Calculated properties

isolated neutral H–Sb diatomic system, pair energy minus the sum of the isolated-atom energies, lowest state found by scalar-relativistic CCSD(T) (remark: not checked against measurements) → interaction energy (0.05 Å apart) 9520.7 eV, interaction energy (0.07 Å apart) 5943.1 eV, interaction energy (0.1 Å apart) 3451.0 eV, interaction energy (0.125 Å apart) 2385.8 eV, interaction energy (0.15 Å apart) 1740.0 eV, interaction energy (0.2 Å apart) 1037.7 eV
free pair of neutral hydrogen atoms, pair energy minus the sum of the isolated-atom energies, lowest state found by scalar-relativistic r²SCAN (remark: not checked against measurements) → interaction energy (0.25 Å apart) 15.44 eV, interaction energy (0.3 Å apart) 8.205 eV, interaction energy (0.35 Å apart) 3.603 eV, interaction energy (0.4 Å apart) 0.588 eV, interaction energy (0.45 Å apart) -1.414 eV, interaction energy (0.5 Å apart) -2.744 eV
an isolated pair of neutral Li and Bi atoms, lowest electronic state found, relative to the separate atoms by scalar-relativistic LDA (remark: not checked against measurements; lacks spin-orbit coupling, which matters here) → interaction energy (2.2 Å apart) -1.327 eV, interaction energy (2.4 Å apart) -1.763 eV
an isolated pair of neutral W and Bi atoms, lowest electronic state found, relative to the separate atoms by scalar-relativistic LDA (remark: not checked against measurements; lacks spin-orbit coupling, which matters here) → interaction energy (1.2 Å apart) 148.1 eV, interaction energy (1.3 Å apart) 97.52 eV, interaction energy (1.4 Å apart) 64.00 eV, interaction energy (1.5 Å apart) 41.95 eV, interaction energy (1.6 Å apart) 26.61 eV, interaction energy (1.8 Å apart) 8.866 eV